fluorinated (-111) surface of monoclinic HfO2 with 18.3 F atoms per nm², N atom (bonded to H, N and C) of intact adsorbed benzotriazole, θ = 0.76 nm⁻² by PBEsol ΔSCF on r2SCAN+rVV10 geometries (remark: its lab check passed, but had no case like this; the surface is metastable, as it has a lower form; a bond of the surface opens) -> N 1s binding energy (referenced to the vacuum level of the adsorbate-free surface, calibrated to one measured line) 408.43 eV
AlN(10-10) with one NH2 adsorbed at each top-layer Al site and one H at each top-layer N site, N atom (in C2H8AlN2; bonded to 2 H and N; accepting an H bond from N) of the adsorbed product of the step N-AlEt2* + N2H4 → N-AlEt(NHNH2)* + C2H6 (earlier: AlEt3 monomer binds at N-H and loses Et as C2H6), θ = 1.08 nm⁻² by r2SCAN ΔSCF on r2SCAN+rVV10 geometries (remark: its lab check passed, but had no case like this; the product may have lower forms) -> N 1s binding energy (referenced to the vacuum level of the adsorbate-free surface, calibrated to one measured line) 404.06 eV, XPS chemical shift of N 1s from the substrate component 3.20 eV, N 1s CLS in the initial-state approximation, relative to the substrate peak 1.60 eV, final-state relaxation term in BE(N 1s) − BE(substrate N 1s) 1.60 eV
bare β-Si3N4(0001), surface N atom (bonded to 2 Si, and to Al of the adsorbate; 0.2 Å below the adsorbate-free surface's top heavy atom; N-Si 1.65 to 1.72 Å, N-adsorbate Al 2.21 Å) beside the adsorbed product of the step AlMe2(OiPr) → AlMe(OiPr)* + Me*, coverage 0.67 per nm² by r2SCAN ΔSCF on r2SCAN+rVV10 geometries (remark: its lab check passed, but had no case like this; the surface is metastable, as it has a lower form; the product may have lower forms) -> N 1s binding energy (referenced to the vacuum level of the adsorbate-free surface, calibrated to one measured line) 402.77 eV, XPS chemical shift of N 1s from the substrate component 0.13 eV, N 1s CLS in the initial-state approximation, relative to the substrate peak 0.37 eV, final-state relaxation term in BE(N 1s) − BE(substrate N 1s) -0.24 eV
pristine TiN (100) facet, surface N atom (bonded to 5 Ti, and to Si of the adsorbate; 0.1 Å above the adsorbate-free surface's top heavy atom) beside intact adsorbed SiH3Cl, θ = 0.86 nm⁻² by PBEsol ΔSCF on r2SCAN+rVV10 geometries (remark: its lab check passed, but had no case like this; at best metastable, as a reacted form is lower) -> N 1s binding energy (referenced to the Fermi level, calibrated to one measured line) 397.44 eV, XPS chemical shift of N 1s from the substrate component 0.00 eV
α-cristobalite SiO2(101) surface with 4.9 single silanol groups per nm², N atom (in C4H12NO3Si; bonded to 2 C and Si) of the adsorbed product of the step O-SiH2(NEt2)* + O3 → O-SiH2(NEtCHMe-OOOH)* (earlier: SiH2(NEt2)2 binds at O-H and loses NEt2 as HNEt2), θ = 0.61 nm⁻² by HSE06 ΔSCF on r2SCAN+rVV10 geometries (remark: its lab check passed, but had no case like this; the product may have lower forms) -> N 1s binding energy (referenced to the vacuum level of the adsorbate-free surface, calibrated to one measured line) 404.45 eV
GaN(10-10), with one NH2 on each top Ga and one H on each top N, N atom (in H3N2; bonded to 2 H and N; accepting an H bond from N, donating an H bond to N) of the adsorbed product of the step NH2* + N2H4 → NHNH2* + NH3, coverage 1.01 per nm² by r2SCAN ΔSCF on r2SCAN+rVV10 geometries (remark: its lab check passed, but had no case like this; the product may have lower forms) -> N 1s binding energy (referenced to the vacuum level of the adsorbate-free surface, calibrated to one measured line) 403.82 eV, XPS chemical shift of N 1s from the substrate component 2.75 eV, N 1s CLS in the initial-state approximation, relative to the substrate peak 0.87 eV, final-state relaxation term in BE(N 1s) − BE(substrate N 1s) 1.88 eV
Si0.5Ge0.5(100)-(2×1), with one H on each dimer atom, N atom (in C4H13N2Si; bonded to 2 C and Si; one of 2 alike) of the adsorbed product of the step Si-H* + SiH(NMe2)3 → Si-SiH(NMe2)2* + HNMe2, coverage 0.82 per nm² by HSE06 ΔSCF on r2SCAN+rVV10 geometries (remark: its lab check passed, but had no case like this; one random arrangement of the alloy; the product may have lower forms) -> N 1s binding energy (referenced to the vacuum level of the adsorbate-free surface, calibrated to one measured line) 402.88 eV
bare α-Al2O3(1-102), N atom (bonded to 2 C, and to Al of the surface) of intact adsorbed pyridine, coverage 0.82 per nm² by PBEsol ΔSCF on r2SCAN+rVV10 geometries -> N 1s binding energy (referenced to the vacuum level of the adsorbate-free surface, calibrated to one measured line) 405.63 eV
clean wurtzite ZnO(10-10), N atom (in C4H13N2Si; bonded to 2 C and Si, and to Zn of the surface) of the adsorbed product of the step SiH(NMe2)3 → SiH(NMe2)2* + NMe2*, θ = 0.75 nm⁻² by HSE06 ΔSCF on r2SCAN+rVV10 geometries (remark: its lab check passed, but had no case like this; the product may have lower forms) -> N 1s binding energy (referenced to the vacuum level of the adsorbate-free surface, calibrated to one measured line) 405.13 eV
clean, distorted cubic TaN(100) surface, surface N atom (bonded to 5 Ta, and to W of the adsorbate; 0.5 Å below the adsorbate-free surface's top heavy atom) beside reacted W(NtBu)2(NMe2)2 (split into C10H24N3W (on N and Ta) and C2H6N (on Ta)), θ = 0.65 nm⁻² by RPBE ΔSCF on r2SCAN+rVV10 geometries (remark: its lab check passed, but had no case like this; the thin slab distorts; the surface is metastable, as it has a lower form; the slab is probably too thin, so it may be 0.4 eV off; other products may be lower) -> N 1s binding energy (referenced to the Fermi level, calibrated to one measured line) 398.37 eV, XPS chemical shift of N 1s from the substrate component -0.08 eV
F-terminated Si(100)-(2×1) (one F per dimer atom), N atom (in C9H17HfN2; bonded to 2 C and Hf; one of 2 alike) of reacted HfCp(NMe2)3 (split into C9H17FHfN2 (with F from the slab, with no bond to the surface) and C2H6N (on Si)), θ = 0.85 nm⁻² by PBEsol ΔSCF on r2SCAN+rVV10 geometries (remark: its lab check passed, but had no case like this; other products may be lower) -> N 1s binding energy (referenced to the vacuum level of the adsorbate-free surface, calibrated to one measured line) 403.60 eV
pristine copper (111) substrate, N atom (bonded to 2 C and W, and to Cu of the surface; one of 2 alike) of intact adsorbed W(NtBu)2(NMe2)2, θ = 0.67 nm⁻² by r2SCAN ΔSCF on r2SCAN+rVV10 geometries (remark: its lab check passed, but had no case like this) -> N 1s binding energy (referenced to the Fermi level, calibrated to one measured line) 398.66 eV
bare Mo(110), N atom (bonded to H and 2 C, and to Mo of the surface) of intact adsorbed HNEtMe, coverage 0.89 per nm² by PBEsol ΔSCF on r2SCAN+rVV10 geometries (remark: its lab check passed, but had no case like this) -> N 1s binding energy (referenced to the Fermi level, calibrated to one measured line) 399.95 eV
bare anatase TiO2(101), N atom (in C2H6N; bonded to 2 C, and to Ti of the surface; one of 2 alike) of the adsorbed product of the step Hf(NMe2)3* → Hf(NMe2)2* + NMe2* (earlier: Hf(NMe2)4 dissociates at its bond to NMe2), coverage 0.86 per nm² by r2SCAN ΔSCF on r2SCAN+rVV10 geometries (remark: its lab check passed, but had no case like this; the product may have lower forms) -> N 1s binding energy (referenced to the vacuum level of the adsorbate-free surface, calibrated to one measured line) 403.24 eV
hydroxylated monoclinic ZrO2(-111), with 4.5 bridging OH per nm², N atom (bonded to 3 C, and to Zr of the surface) of intact adsorbed NEt3, coverage 0.75 per nm² by PBEsol ΔSCF on r2SCAN+rVV10 geometries (remark: its lab check passed, but had no case like this) -> N 1s binding energy (referenced to the vacuum level of the adsorbate-free surface, calibrated to one measured line) 404.12 eV
pristine GaAs (110) facet, N atom (bonded to 2 C and Sn; one of 2 alike) of intact adsorbed Sn(NMe2)4, θ = 0.74 nm⁻² by r2SCAN ΔSCF on r2SCAN+rVV10 geometries (remark: its lab check passed, but had no case like this; partly dissociated, with a bond stretched by over 18%) -> N 1s binding energy (referenced to the vacuum level of the adsorbate-free surface, calibrated to one measured line) 402.54 eV
pristine iridium (111) substrate, N atom (in C8H24N4Ta; bonded to 2 C and Ta, and to Ir of the surface; one of 2 alike) of the adsorbed product of the step Ta(NMe2)5 → Ta(NMe2)4* + NMe2*, θ = 0.98 nm⁻² by r2SCAN ΔSCF on r2SCAN+rVV10 geometries (remark: its lab check passed, but had no case like this; the product may have lower forms) -> N 1s binding energy (referenced to the Fermi level, calibrated to one measured line) 398.22 eV